crystal & symmetry & theory & average DOS within approximately ±0.2 eV of the Fermi level [states/eV per atom] \\
\hline
La2Ru2Al2C & C2/m & v2-sregTM & 0.583 \\